Computed values

Zr5Ru4Ni (No. 123) / DFT-PBEsol / enthalpy of formation -0.57 eV per atom
La2PtZn3Ga4 (No. 115), neutral zinc vacancy defect (5-fold site), 40-atom cell, from the pure elements / hybrid DFT (HSE06) (remark: doubtful: it includes the strain energy of another functional's geometry) / defect formation enthalpy ΔHf 1.17 eV
lithium niobite (No. 194), cobalt dopant on a lithium site, 1 in 8 / LDA (VWN) / total magnetic moment per cell 2 μ_B / maximum site-projected spin moment 1.876 μ_B
TiVAl2, (100) surface slab, about 8 Å thick ({110} on the underlying tetragonal axes) / hybrid DFT (HSE06) / density of states N(E) averaged over approximately EF ± 0.2 eV 0.522 states/eV per atom
Ir3Si (No. 140), cobalt dopant on a silicon site, 1 in 8 / HSE03 / density of states N(E) averaged over approximately EF ± 0.4 eV 0.453 states/eV per atom / DOS spin polarization near EF 5.41 % / total magnetic moment per cell 3.745 μ_B / maximum site-projected spin moment 2.604 μ_B
In3Ga2As3Sb2 (010) surface (No. 44), 8.7 Å film / DFT-PBEsol / ionization energy 4.47 eV
PtHg, (110) film, about 8 Å thick / hybrid DFT (HSE06) / density of states N(E) averaged over approximately EF ± 0.2 eV 0.210 states/eV per atom
ZrReS4 (No. 12), freestanding sheet, 1 layer / BEEF-vdW (remark: doubtful: it includes the strain energy of another functional's geometry) / enthalpy of formation -0.88 eV per atom
VPd3 (P63/mmc) / WC / computed band-gap energy 0.00 eV
Pd8GaTe2 (No. 2) / PET-OMAD-S (machine-learned potential) (remark: without LO-TO splitting) / maximum zone-center phonon frequency (no LO-TO splitting) 226 cm⁻¹
GaAlPSb (No. 6), germanium dopant on an antimony site (site 2 of 2), 1 in 8 / DFT (r2SCAN) (remark: doubtful) / substitution energy E_sub 0.75 eV
Mg5La2Y (I4/mmm), (110) surface, 12.9 Å film / DFT (r2SCAN) / avg. NN distance rNN 3.178 Å / film thickness (nucleus to nucleus) 10.45 Å / minimum distance between any two atoms 2.996 Å
Zr3TiN4 (I4/mmm) / DFT (r2SCAN) / enthalpy of formation -1.90 eV per atom
YHOS (P21/m) / hybrid DFT (HSE06) / unit-cell edge length a 5.442 Å / cell parameter along the b axis 3.918 Å / unit cell dimension c 6.341 Å / volumetric mass density 3.700 g/cm^3 / avg. NN distance rNN 1.750 Å / cell angle beta (conventional cell) 113.7 degrees
UFe2CSi (100) surface (No. 63), 3.7 Å film / DFT-PBEsol / density of states N(E) averaged over approximately EF ± 0.2 eV 0.953 states/eV per atom / maximum site-projected spin moment 0.000 μ_B
Ba2LaRhO6 (110) surface (No. 225), 9.0 Å film / hybrid DFT (HSE06) / computed band-gap energy 0.00 eV
orthorhombic copper germanium selenide (No. 44) / vdW-DF-cx / density of states N(E) averaged over approximately EF ± 0.4 eV 0.192 states/eV per atom
HfTaNb (11-20) surface (No. 156), 11.7 Å film / BEEF-vdW / density of states N(E) averaged over approximately EF ± 0.2 eV 1.426 states/eV per atom
Y4AlS3 (No. 65), oxygen dopant on a sulfur site (site 2 of 2), 1 in 12 / DFT (LDA) (remark: doubtful: it includes the strain energy of another functional's geometry) / substitution energy E_sub -0.62 eV
Nb4PdPt3Ge4 (Pm) / DFT-PBEsol / B0 211 GPa
CaB2GeO6 (No. 148), gallium dopant on a germanium site, 1 in 4 / MACE-MPA-0 (machine-learned potential) / substitution energy E_sub 0.15 eV
hexagonal gadolinium indate, lead dopant on an indium site, 1 in 6 / DFT-PBEsol (remark: doubtful) / total magnetic moment per cell 41.12 μ_B / maximum site-projected spin moment 6.864 μ_B
MgPt2Al (I4/mmm) / DFT (LDA) / density of states N(E) averaged over approximately EF ± 0.4 eV 0.299 states/eV per atom
SrTe2 (I4/mcm), (100) surface, 3.5 Å film / N12-SX / conduction band minimum below the vacuum level 3.24 eV